Calculated properties

[r2SCAN+D3(BJ)] C4H5Br3O3 (P-1), at 6 GPa: theoretical band gap = 3.3 eV
[PBEsol] Rb2CuMnCl6 (#164) (remark: doubtful): mean atomic volume = 24 Å^3/atom
[r2SCAN] SrCuSCl (#129): mean atomic volume = 21 Å^3/atom
[optB88-vdW] C2Cl4N3Bi (Cmcm) (remark: doubtful: it includes the strain energy of another functional's geometry): ΔEf = 0.0 eV per atom
[SevenNet-0 (machine-learned potential)] Cs2Zn2SbP (#187): stiffness matrix element C44 = 6.75 GPa, ν_VRH = 0.306, polycrystalline longitudinal sound velocity = 2.748 km/s, aggregate shear-wave velocity VS = 1.452 km/s, ΘD (elastic) = 150.3 K
[MACE-MPA-0+D3(BJ) (machine-learned potential)] LaYO3 (P-6m2), +1.6% biaxial strain in the (0001) plane: mean atomic volume = 21 Å^3/atom
[r2SCAN] HfTi4C5 (#166), uniaxial strain ∥ [11-20]: +1.5%: theoretical band gap = 0.0 eV
[PET-OMat-S (machine-learned potential)] Au8In (#139): mean atomic volume = 18 Å^3/atom
[N12] chalcopyrite zinc silicon arsenide, uniaxial strain ∥ [001]: +3.6%: effective mass of electrons = 0.07 m0
[PBEsol+D3(BJ)] LiAu2F6 (#150) (remark: doubtful: it includes the strain energy of another functional's geometry): ΔEf = -1.2 eV per atom
[WC] Sr2BiSbO4BrCl (#6): theoretical band gap = 3.3 eV
[EAM (force field)] Co2PtPd (#129): mean atomic volume = 13 Å^3/atom
[AK13] Ca3HfTiO7 (#107): theoretical band gap = 2.2 eV
[BEEF-vdW] Zr6In2N (#123): electronic density of states near the Fermi level (within about 0.2 eV) = 1.021 states/eV per atom
[r2SCAN] TlF (thallium(I) fluoride) (#194) (remark: doubtful: it includes the strain energy of another functional's geometry): energy relative to the Pbcm phase = 108.0 meV atom⁻¹
[LDA] NaRuO3 (#11): magnetic moment = 0.0 μ_B/atom